Calculated properties

Crystal & Space group & Case & observed & Functional & Remark & Result \\
\hline
rhombohedral Mg2 O6 Sc1 Ta1 & R3 & +1.5% biaxial strain in the (0001) plane, other dimensions held & - & r2SCAN meta-GGA & - & energy relative to the unstrained cell 6.557 meV/atom; mean in-plane stress, positive in tension 6.182 GPa \\
cubic Cu1 Pd1 Ti6 & Pm-3 & - & - & DFT (PBEsol) & - & Poisson's ratio (Hill average) 0.346; longitudinal speed of sound in a polycrystal 5.742 km/s; transverse speed of sound in a polycrystal 2.787 km/s; elastic Debye temperature 375.7 K \\
hexagonal Al1 N1 Sc2 & P63/mmc & - & - & DFT (PBEsol) & - & bulk modulus 112 GPa \\
triclinic Cs1 H4 K3 O4 & P1 & - & - & r2SCAN meta-GGA & doubtful & hole mass (harmonic mean over directions) 2.900 m_e \\
orthorhombic Br1 Cl2 I3 In2 Mg2 & Fmmm & - & - & HSE06 hybrid DFT & - & mean distance from I to its 2 nearest neighbours 2.950 Å \\
tetragonal As2 Sc3 Zr1 & P-4m2 & - & - & MS0 & - & density of states within about 0.2 eV of the Fermi level 0.722 states/eV per atom \\
monoclinic H2 Rb1 Sn1 & C2 & on the lattice of RbGeH2 & - & r2SCAN meta-GGA & - & static dielectric constant 5.3 \\
2H delafossite YCuO2 & - & +0.8% biaxial strain in the (10-10) plane & unstrained YCuO2 (phase not stated): optical gap = 3.5 eV & PBE0 & - & theoretical band gap 4.74 eV \\
tetragonal Cl5 Rb2 Sc1 & P4/mmm & - & - & SCAN+rVV10 & doubtful & hole mass (harmonic mean over directions) 1.451 m_e \\
CdAs2 & I4122 & - & - & DFT (PBEsol) & without LO-TO splitting & highest zone-center phonon frequency 253 cm⁻¹ \\
MnIr2Al3 & P4/mmm & - & - & DFT (PBEsol) & - & bulk modulus 205 GPa \\
tetragonal Al1 P1 S4 & I-4 & - & - & rev-vdW-DF2 & - & mean electron effective mass 0.74 electron masses \\
In3Ga & I4/mmm & - & - & r2SCAN meta-GGA & - & resistivity times mean free path, ρλ (along c) 7.111 10⁻¹⁶ Ω m² \\
orthorhombic In1 Nb1 Sn1 & Cmcm & - & - & PET-OMAD-S (machine-learned potential) & - & volume 20.3 Å³ per atom \\
Pt2CdAl & P4/mmm & on the lattice of Pt2CdZn & - & r2SCAN meta-GGA & - & resistivity at 300 K 5.8 μΩ cm \\
trigonal Ca2 F2 S1 & P-3m1 & +3% shear strain between [0001] and [1-100] & - & HSEsol & without LO-TO splitting & highest zone-center phonon frequency 338 cm⁻¹ \\
monoclinic Ag2 B2 S2 Se1 Te1 & C2 & +3.6% biaxial strain in the (001) plane, other dimensions held & - & DFT (PBEsol) & - & theoretical smallest direct gap 1.357 eV \\
monoclinic Cu1 K1 Mg1 Se2 & P2/c & at 6 GPa & - & DFT (PBEsol) & doubtful: two programs disagree under PBEsol & lowest optical phonon at the zone centre (negative if imaginary) -47.44 cm⁻¹ \\
tetragonal Al2 As1 Sb1 & P4/mmm & - & - & HSE03 & - & density of states within about 0.4 eV of the Fermi level 0.409 states/eV per atom; highest zone-centre vibration of the computed cell 268.1 cm⁻¹ \\
V2AgPd5 & I4/mmm & - & - & SevenNet-l3i5 (machine-learned potential) & not the ground state & lowest optical phonon at the zone centre (negative if imaginary) -38.60 cm⁻¹ \\
rhombohedral Al1 B4 N3 P2 & R3m & -3% biaxial strain in the (0001) plane & - & DFT (PBEsol) & - & lowest optical phonon at the zone centre (negative if imaginary) 147.6 cm⁻¹ \\
tetragonal Al2 Ni1 Rh3 & P4/mmm & - & - & DFT (PBEsol) & - & volume 12.8 Å³ per atom \\
orthorhombic Pd1 Pt1 Ti2 & Cmmm & - & - & DFT (PBEsol) & - & Poisson's ratio (Hill average) 0.326; longitudinal speed of sound in a polycrystal 5.224 km/s; transverse speed of sound in a polycrystal 2.653 km/s; elastic Debye temperature 359.3 K \\
hexagonal Ba1 Cu3 Ni2 & P6/mmm & - & - & DFT (PBEsol) & - & resistivity at 300 K 18.6 μΩ cm \\
orthorhombic Ba1 Cu2 Sb2 Sr1 & Imm2 & - & - & SevenNet-l3i5 (machine-learned potential) & - & transverse speed of sound in a polycrystal 1.880 km/s; elastic Debye temperature 205.8 K \\
cubic Au1 Li2 Zn1 & F-43m & - & - & DFT (PBEsol) & - & formation energy -0.42 eV per atom \\
monoclinic C2 Ge3 Pb3 & Cm & - & - & BLYP & doubtful: it relaxed to a cell whose proportions differ from the given one's by over 8% & volume 26.5 Å³ per atom \\
monoclinic Mg1 Pb2 Sn1 Te4 & P2/m & - & - & r2SCAN meta-GGA & without LO-TO splitting & highest zone-center phonon frequency 160 cm⁻¹ \\
trigonal Ba1 O6 Pb1 W1 & P312 & - & - & HSE06 hybrid DFT & - & lowest optical phonon at the zone centre (negative if imaginary) 31.97 cm⁻¹ \\
trigonal Br6 Ir1 Li1 Rb2 & P-3m1 & -2.4% biaxial strain in the (11-20) plane & - & rev-vdW-DF2 & - & volume 28.7 Å³ per atom \\
trigonal N1 Ti2 & P-31m & - & - & DFT (PBEsol) & - & lowest optical phonon at the zone centre (negative if imaginary) 174.7 cm⁻¹; resistivity from phonons at 300 K (in the basal plane) 93.72 μΩ cm; resistivity from phonons at 300 K (along c) 82.03 μΩ cm; electron-phonon coupling constant λ 0.513; electrons' mean free path at 300 K 2.262 nm \\
trigonal Se5 Te3 Ti4 & P3m1 & - & - & r2SCAN+rVV10 & - & lowest optical phonon at the zone centre (negative if imaginary) 11.80 cm⁻¹ \\